When AlCNb2 (R3m, no. 160) (cell parameters taken from Nb2GaC) is calculated with rSCAN, the density of states within about 0.2 eV of the Fermi level is 0.370 states/eV per atom and the mean Fermi velocity is 5.077 10⁵ m/s.
We ran PBEsol on 9R-BaO3Si (uniaxially strained by -1.5% along [1-100]) and found that its volume is 12 Å³/atom.
When MgPb4S5 (R-3m, no. 166) (under an applied pressure of 0.5 GPa) is calculated with HSE06, the calculated smallest direct gap is 1.034 eV.
We ran PET-OMat-S (machine-learned potential) on Cu2GaNi2Zr (Imm2, no. 44) ((001) in-plane biaxial strain of +1%) and found that its energy relative to the unstrained cell is 1.434 meV/atom and its mean in-plane stress, positive in tension is 1.645 GPa.
When Al2InP2Sb (Cm, no. 8) (uniaxially strained by -1.2% along [100]) is calculated with PBEsol, the volume is 24 Å³/atom.
We ran PBEsol on Al4CuPtTi2 (Amm2, no. 38) and found that its resistivity at 300 K is 73 μΩ cm.
We ran SOGGA on GaInSe3TeZn (P1, no. 1) (remark: doubtful: it includes the strain energy of another functional's geometry) and found that its formation energy is -0.5 eV/atom.
We ran r2SCAN on Se3Y2 (C2/m, no. 12) (+3% biaxial strain parallel to (001), zero out-of-plane strain) (remark: without LO-TO splitting) and found that its highest zone-center phonon is 214 cm-1.
We ran r2SCAN on Pd3Zn (Pmmm, no. 47) (remark: doubtful: two programs disagree under PBEsol) and found that its density is 10.99 g/cm³.
When HgMgP4Sn2 (I-4, no. 82) (uniaxially strained by +0.8% along [001]) is calculated with DD-RSH-CAM, the calculated smallest direct gap is 1.274 eV.
When Al2N4ScY (C2/m, no. 12) ((001) in-plane biaxial strain of +1.5%) is calculated with r2SCAN, the energy relative to the unstrained cell is 3.999 meV/atom and the mean in-plane stress, positive in tension is 4.165 GPa.
When LaRuSi3 (I4mm, no. 107) is calculated with WC, the density of states within about 0.2 eV of the Fermi level is 0.371 states/eV per atom.
We ran HSE06 on GeSSe (Cc, no. 9) and found that its lattice constant a is 8.293 Å, its lattice constant b is 8.355 Å, its lattice constant c is 6.111 Å, its density is 3.804 g/cm³, its mean distance to the nearest neighbour is 2.275 Å and its mean distance from Ge to its 4 nearest neighbours is 2.298 Å. In the lab, GeSSe (β) shows a density of 3.6 g/cm³ (phase obtained by shock compression).
When Al4MoPt2Ti (Pmmm, no. 47) is calculated with PET-OMAD-S (machine-learned potential), the formation energy is -0.6 eV/atom.
We ran SCAN on Cd2FN (I4_1/amd, no. 141) and found that its density of states within about 0.2 eV of the Fermi level is 0.092 states/eV per atom.
When Ga2O6Zn3 (R3m, no. 160) is calculated with r2SCAN (remark: without LO-TO splitting), the highest zone-center phonon is 676 cm-1.